- BCK [P6_3/mmc]: WC formation energy 0.19 eV/atom
- AuB2Nb2 [Cmmm]: GGA-PBEsol formation energy -0.61 eV/atom